Simulation summary

Q: What does r2SCAN give for PtAl2 (Fm-3m, no. 225) (C1 fluorite lattice, fully relaxed shear along [100] on the (001) plane) (remark: past the first instability in r2SCAN)?
A: The separation of the neighboring aluminum atoms pulled apart most when sheared to 9.6% strain is 3.227 Å, the separation of the neighboring aluminum atoms pulled apart most when sheared to 10.5% strain is 3.269 Å and the separation of the neighboring aluminum atoms pulled apart most when sheared to 14% strain is 3.481 Å.

Task: estimate the r2SCAN result for Al (Fm-3m) (in biaxial tension in (110), equal strains in the plane, free along its normal) (remark: past the first instability in r2SCAN).
Answer: length of the most stretched Al–Al bond at 14% biaxial strain 3.215 Å, length of the most stretched Al–Al bond at 16% biaxial strain 3.271 Å, length of the most stretched Al–Al bond at 18% biaxial strain 3.328 Å, length of the most stretched Al–Al bond at 20% biaxial strain 3.384 Å and length of the most stretched Al–Al bond at 22% biaxial strain 3.440 Å

Task: estimate the r2SCAN result for AuAl2 (Fm-3m, no. 225) (C1 fluorite lattice, fully relaxed shear along [100] on the (001) plane).
Answer: separation of the neighboring aluminum atoms pulled apart most when sheared to 0% strain 3.003 Å, separation of the neighboring aluminum atoms pulled apart most when sheared to 1.4% strain 3.032 Å, separation of the neighboring aluminum atoms pulled apart most when sheared to 3.5% strain 3.086 Å, separation of the neighboring aluminum atoms pulled apart most when sheared to 7% strain 3.199 Å, separation of the neighboring aluminum atoms pulled apart most when sheared to 10.5% strain 3.352 Å and separation of the neighboring aluminum atoms pulled apart most when sheared to 14% strain 3.483 Å